β-InSe (P63/mmc)
functional: AMSET without the carriers' screening of phonons (r2SCAN's bands fitted to HSE06's, with spin-orbit coupling)
mobility of electrons at 600 K by AMSET: 230 cm²/(V s)
peak power factor with electrons at 600 K by AMSET: 5.5 μW/(cm K²)
Seebeck coefficient with 10¹⁹ electrons per cm³ at 600 K by AMSET: -148 μV/K
peak figure of merit with electrons at 600 K for an assumed lattice: 0.27
mobility of electrons at 600 K by AMSET along the second-best axis: 200 cm²/(V s)
rate at which polar phonons scatter electrons in the pure crystal at 600 K: 53.5 per ps

BiPdSbO6 (P312)
functional: AMSET without the carriers' screening of phonons (r2SCAN's bands fitted to HSE06's, with spin-orbit coupling)
mobility of electrons at 600 K by AMSET: 14 cm²/(V s)
peak power factor with electrons at 600 K by AMSET: 2.6 μW/(cm K²)
Seebeck coefficient with 10¹⁹ electrons per cm³ at 600 K by AMSET: -280 μV/K
peak figure of merit with electrons at 600 K for an assumed lattice: 0.13
mobility of electrons at 600 K by AMSET along the second-best axis: 14 cm²/(V s)
rate at which polar phonons scatter electrons in the pure crystal at 600 K: 241.5 per ps

CoSbS (P213)
functional: AMSET without the carriers' screening of phonons (r2SCAN's bands fitted to HSE06's, with spin-orbit coupling)
mobility of electrons at 600 K by AMSET: 21 cm²/(V s)
peak power factor with electrons at 600 K by AMSET: 80.2 μW/(cm K²)
Seebeck coefficient with 10¹⁹ electrons per cm³ at 600 K by AMSET: -558 μV/K
peak figure of merit with electrons at 600 K for an assumed lattice: 1.82
mobility of electrons at 600 K by AMSET along the second-best axis: 21 cm²/(V s)
rate at which polar phonons scatter electrons in the pure crystal at 600 K: 42.6 per ps

beta-GaSe
functional: AMSET without the carriers' screening of phonons (r2SCAN's bands fitted to HSE06's, with spin-orbit coupling)
mobility of electrons at 600 K by AMSET: 113 cm²/(V s)
peak power factor with electrons at 600 K by AMSET: 34.6 μW/(cm K²)
Seebeck coefficient with 10¹⁹ electrons per cm³ at 600 K by AMSET: -313 μV/K
peak figure of merit with electrons at 600 K for an assumed lattice: 0.78
mobility of electrons at 600 K by AMSET along the second-best axis: 117 cm²/(V s)
rate at which polar phonons scatter electrons in the pure crystal at 600 K: 56.6 per ps

Li3As (P63/mmc)
functional: AMSET without the carriers' screening of phonons (r2SCAN's bands fitted to HSE06's, with spin-orbit coupling)
mobility of electrons at 600 K by AMSET: 58 cm²/(V s)
peak power factor with electrons at 600 K by AMSET: 8.9 μW/(cm K²)
Seebeck coefficient with 10¹⁹ electrons per cm³ at 600 K by AMSET: -275 μV/K
peak figure of merit with electrons at 600 K for an assumed lattice: 0.38
mobility of electrons at 600 K by AMSET along the second-best axis: 50 cm²/(V s)
rate at which polar phonons scatter electrons in the pure crystal at 600 K: 106.5 per ps

MgSiAsP (I212121)
functional: AMSET without the carriers' screening of phonons (r2SCAN's bands fitted to HSE06's, with spin-orbit coupling)
mobility of electrons at 600 K by AMSET: 106 cm²/(V s)
peak power factor with electrons at 600 K by AMSET: 16.8 μW/(cm K²)
Seebeck coefficient with 10¹⁹ electrons per cm³ at 600 K by AMSET: -266 μV/K
peak figure of merit with electrons at 600 K for an assumed lattice: 0.46
mobility of electrons at 600 K by AMSET along the second-best axis: 106 cm²/(V s)
rate at which polar phonons scatter electrons in the pure crystal at 600 K: 43.1 per ps

chalcopyrite GaCuS2
functional: AMSET without the carriers' screening of phonons (r2SCAN's bands fitted to HSE06's, with spin-orbit coupling)
mobility of electrons at 600 K by AMSET: 156 cm²/(V s)
peak power factor with electrons at 600 K by AMSET: 6.1 μW/(cm K²)
Seebeck coefficient with 10¹⁹ electrons per cm³ at 600 K by AMSET: -190 μV/K
peak figure of merit with electrons at 600 K for an assumed lattice: 0.30
mobility of electrons at 600 K by AMSET along the second-best axis: 153 cm²/(V s)
rate at which polar phonons scatter electrons in the pure crystal at 600 K: 46.5 per ps

Mg2GeSiN4 (Pc), temperature: 600, bands: hse06, carriers: electrons, doping: 19
functional: AMSET without the carriers' screening of phonons (r2SCAN's bands fitted to HSE06's, with spin-orbit coupling)
mobility of electrons at 600 K by AMSET: 72 cm²/(V s)
mobility of electrons at 600 K by AMSET along the second-best axis: 73 cm²/(V s)
share of polar phonons in the pure crystal's scattering of electrons at 600 K: 87 %
rate at which polar phonons scatter electrons in the pure crystal at 600 K: 64.5 per ps
mobility with 10¹⁹ electrons per cm³ at 600 K by AMSET: 43 cm²/(V s)
conductivity with 10¹⁹ electrons per cm³ at 600 K by AMSET: 69 S/cm

Rb2Zn3SiAs4 (C222)
functional: AMSET without the carriers' screening of phonons (r2SCAN's bands fitted to HSE06's, with spin-orbit coupling)
mobility of electrons at 600 K by AMSET: 33 cm²/(V s)
peak power factor with electrons at 600 K by AMSET: 6.4 μW/(cm K²)
Seebeck coefficient with 10¹⁹ electrons per cm³ at 600 K by AMSET: -301 μV/K
peak figure of merit with electrons at 600 K for an assumed lattice: 0.32
mobility of electrons at 600 K by AMSET along the second-best axis: 48 cm²/(V s)
rate at which polar phonons scatter electrons in the pure crystal at 600 K: 171.5 per ps

ZnSe (P6222)
functional: AMSET without the carriers' screening of phonons (r2SCAN's bands fitted to HSE06's, with spin-orbit coupling)
mobility of electrons at 600 K by AMSET: 164 cm²/(V s)
peak power factor with electrons at 600 K by AMSET: 4.4 μW/(cm K²)
Seebeck coefficient with 10¹⁹ electrons per cm³ at 600 K by AMSET: -140 μV/K
peak figure of merit with electrons at 600 K for an assumed lattice: 0.21
mobility of electrons at 600 K by AMSET along the second-best axis: 159 cm²/(V s)
rate at which polar phonons scatter electrons in the pure crystal at 600 K: 81.9 per ps

Ga2BaSiSe6 (P1)
functional: AMSET without the carriers' screening of phonons (r2SCAN's bands fitted to HSE06's, with spin-orbit coupling)
mobility of electrons at 600 K by AMSET: 9 cm²/(V s)
peak power factor with electrons at 600 K by AMSET: 5.8 μW/(cm K²)
Seebeck coefficient with 10¹⁹ electrons per cm³ at 600 K by AMSET: -364 μV/K
peak figure of merit with electrons at 600 K for an assumed lattice: 0.25
mobility of electrons at 600 K by AMSET along the second-best axis: 4 cm²/(V s)
rate at which polar phonons scatter electrons in the pure crystal at 600 K: 335.4 per ps

AgCdAlTe3 (I-42d), temperature: 600, bands: hse06, carriers: electrons, doping: 19
functional: AMSET without the carriers' screening of phonons (r2SCAN's bands fitted to HSE06's, with spin-orbit coupling)
mobility of electrons at 600 K by AMSET: 209 cm²/(V s)
mobility of electrons at 600 K by AMSET along the second-best axis: 212 cm²/(V s)
share of polar phonons in the pure crystal's scattering of electrons at 600 K: 93 %
rate at which polar phonons scatter electrons in the pure crystal at 600 K: 52.5 per ps
mobility with 10¹⁹ electrons per cm³ at 600 K by AMSET: 141 cm²/(V s)
conductivity with 10¹⁹ electrons per cm³ at 600 K by AMSET: 226 S/cm